First-principles data

[HSE06-D3(BJ)//r2SCAN+rVV10] α-cristobalite SiO2(101) with 4.9 single Si-OH groups per nm², reaction O-Cr(acac)2* + H2O → O-Cr(OH)(acac)* + Hacac (co-reactant's ligand exchange; following O-H* + Cr(acac)3 → O-Cr(acac)2* + Hacac; the grafted Cr is bonded to one O and one OH of the surface), in-plane supercell area 1.63 nm² (remark: not checked against measurements): adsorption energy before reaction (negative if bound) = -0.82 eV, reaction energy (from the separated reactants to the separated products) = 1.98 eV, reaction energy (from the separated reactants to the separated products, at the best site found) = 1.48 eV, reaction energy (from the separated reactants to the adsorbed products, before desorption) = 0.29 eV, desorption energy of the gaseous product = 1.70 eV
[RPBE//r2SCAN+rVV10] 2×1-reconstructed Si(100) with each dimer atom terminated by one H, reaction Si-H* + Sb(OEt)3 → Si-Sb(OEt)2* + EtOH (ligand exchange on a hydrogen-ended surface), in-plane supercell area 1.18 nm² (remark: not checked against measurements): adsorption energy before reaction (negative if bound) = 0.54 eV, reaction energy (from the separated reactants to the separated products) = 0.11 eV, reaction energy (from the separated reactants to the adsorbed products, before desorption) = 1.21 eV
[HSE06-D3(BJ)//r2SCAN+rVV10] H-terminated Ge(001)-(2×1) except at the reaction site, reaction AlCl3(g) → AlCl2* + Cl* (dissociative adsorption) at the two atoms of one dimer (bare Ge and bare Ge), in-plane supercell area 2.56 nm² (remark: not checked against measurements): adsorption energy before reaction (negative if bound) = -2.02 eV, reaction energy (from the separated reactants to the product) = -1.60 eV